Calculated properties

H-terminated Si(111) (one H per surface Si atom), etch step (*Si)3Si(CH3) + HF(g) → (*Si)2SiF(CH3) + *SiH (HF breaking the Si-Si back bond), 1.15 nm² supercell
functional: transition-state theory on RPBE//r2SCAN+rVV10
remark: r2SCAN+rVV10 missed its lab check on barriers; a lower path may exist
log base 10 of the number of barrier crossings per second per open site from the gas at 25 °C and 1 Torr: -32.5
log base 10 of the number of barrier crossings per second per open site from the gas at 250 °C and 1 Torr: -17.3
log base 10 of the number of barrier crossings per second per open site from the gas at 600 °C and 1 Torr: -9.1

bare GaP(110) surface, etch step *GaCl2 + HCl(g) → *GaCl2-Cl + H (on 1 P), where Cl is shared with Ga (HCl splitting its H-Cl bond; once the site has reacted with 2 HCl), surface unit cell of 1.25 nm²
functional: transition-state theory on rev-vdW-DF2//r2SCAN+rVV10
remark: not checked against measurements
log10 of the rate in s⁻¹ at which a free site reacts over the barrier with the gas at 1 Torr, 250 °C: 4.6
log10 of the rate in s⁻¹ at which a free site reacts over the barrier with the gas at 1 Torr, 600 °C: 3.9
log10 of the kinetic constant in s⁻¹ for going from an intermediate over the transition state at 25 °C: -6.7
log10 of the kinetic constant in s⁻¹ for going from an intermediate over the transition state at 250 °C: 1.7
log10 of the kinetic constant in s⁻¹ for going from an intermediate over the transition state at 600 °C: 6.1

H-terminated Ge(111) (one H per surface Ge atom), etch step (*Ge)3GeH + N2O(g) → (*Ge)2GeH-O-*Ge + N2(g) (N2O inserting O into the Ge-Ge back bond), 1.25 nm² supercell
functional: transition-state theory on RPBE//r2SCAN+rVV10
remark: r2SCAN+rVV10 missed its lab check on barriers; a lower path may exist
log base 10 of the number of barrier crossings per second per open site from the gas at 25 °C and 1 Torr: -35.4
log base 10 of the number of barrier crossings per second per open site from the gas at 250 °C and 1 Torr: -18.6
log base 10 of the number of barrier crossings per second per open site from the gas at 600 °C and 1 Torr: -9.5

α-quartz SiO2(0001) with 9.7 F per nm², etch step (*O)2SiF2 + Cl(g) → (*O)SiClF2 + *O• (Cl• breaking the Si-O back bond, from the Si side), 1.44 nm² cell
functional: transition-state theory on HSE06-D3(BJ)//r2SCAN+rVV10 with a CCSD(T) cluster correction
remark: this method missed its lab check on barriers; semilocal DFT tends to lower or remove radicals' barriers; without the halogen atom's spin-orbit coupling
log10 of the rate in s⁻¹ at which a free site reacts over the barrier with the gas at 1 Torr, 25 °C: -27.2
log10 of the rate in s⁻¹ at which a free site reacts over the barrier with the gas at 1 Torr, 250 °C: -13.6
log10 of the rate in s⁻¹ at which a free site reacts over the barrier with the gas at 1 Torr, 600 °C: -6.2

H-terminated Si0.5Ge0.5(100)-(2×1) with one H per dimer atom, reaction Si-H* + SiCl4 → Si-SiCl3* + HCl (ligand exchange on a hydrogen-ended surface), surface cell area 1.22 nm²
functional: transition-state theory on ωB97M-V//r2SCAN+rVV10
remark: not checked against measurements; one random arrangement of the alloy
decadic logarithm of the rate per available site in 1/s, from the gas phase over the barrier, at 1 Torr and 100 °C: -21.7
decadic logarithm of the rate per available site in 1/s, from the gas phase over the barrier, at 1 Torr and 200 °C: -16.6
decadic logarithm of the rate per available site in 1/s, from the gas phase over the barrier, at 1 Torr and 300 °C: -13.3
decadic logarithm of the rate per available site in 1/s, from the gas phase over the barrier, at 1 Torr and 400 °C: -10.9
log10[k(100 °C)/s⁻¹], starting from the adsorbed state: -15.3
log10[k(200 °C)/s⁻¹], starting from the adsorbed state: -9.4

ScF3(100) at its fivefold site, ligand transfer F* + SiBr4 → Br* + SiFBr3, which hands Br to a top Sc atom (originally bonded to 5 F), 1.62 nm² cell
functional: transition-state theory on HSE06-D3(BJ)//r2SCAN+rVV10
remark: r2SCAN+rVV10 missed its lab check on barriers
log10 of the rate in s⁻¹ at which a free site reacts over the barrier with the gas at 1 Torr, 250 °C: 4.0
log10 of the rate in s⁻¹ at which a free site reacts over the barrier with the gas at 1 Torr, 350 °C: 3.4
log10 of the kinetic constant in s⁻¹ for the adsorbed molecule passing over the barrier at 150 °C: 8.6
log10 of the kinetic constant in s⁻¹ for the adsorbed molecule passing over the barrier at 250 °C: 9.2
log10 of the kinetic constant in s⁻¹ for the adsorbed molecule passing over the barrier at 350 °C: 9.6

amorphous HfO2 surface bearing 6.7 OH per square nanometre, etch step *Hf + *OH + HCl(g) → *Hf-Cl + H2O(g) (HCl turning OH into H2O), surface unit cell of 1.19 nm²
functional: transition-state theory on r2SCAN+rVV10
remark: not checked against measurements; a barrierless path may exist; a higher saddle may lie on the way; a lower path may exist; one patch of a glass that a learned potential made; the products lie above the transition state; the saddle covers only a later part of the step
log10 of the rate in s⁻¹ at which a free site reacts over the barrier with the gas at 1 Torr, 600 °C: 4.4
log₁₀ k at 25 °C (k in s⁻¹, from the initial state): 11.2
log₁₀ k at 250 °C (k in s⁻¹, from the initial state): 11.6
log₁₀ k at 600 °C (k in s⁻¹, from the initial state): 11.8

OH-terminated α-Al2O3(0001) with a bridging-OH coverage of 15.3 per nm², reaction O-Al(OiPr)2* + H2O → O-Al(OH)(OiPr)* + iPrOH (co-reactant's ligand exchange; following O-H* + Al(OiPr)3 → O-Al(OiPr)2* + iPrOH; the grafted Al is bonded to one O and two OH of the surface), surface cell area 1.37 nm²
functional: transition-state theory on HSE06-D3(BJ)//r2SCAN+rVV10
remark: r2SCAN+rVV10 missed its lab check on barriers; the products lie above the transition state
decadic logarithm of the rate per available site in 1/s, from the gas phase over the barrier, at 1 Torr and 100 °C: 4.7
decadic logarithm of the rate per available site in 1/s, from the gas phase over the barrier, at 1 Torr and 200 °C: 4.1
decadic logarithm of the rate per available site in 1/s, from the gas phase over the barrier, at 1 Torr and 300 °C: 3.6
decadic logarithm of the rate per available site in 1/s, from the gas phase over the barrier, at 1 Torr and 400 °C: 3.4
log10[k(100 °C)/s⁻¹], starting from the adsorbed state: 8.5
log10[k(200 °C)/s⁻¹], starting from the adsorbed state: 9.4